SnGe3Si2N8 in Imm2, +1% (001) biaxial strain / DFT (PBEsol) / effective mass of electrons 0.24 m₀
ScGaAl2O6 in R3, +3.6% biaxial strain parallel to (10-10), zero out-of-plane strain / DFT-LDA / effective mass of electrons 0.41 m₀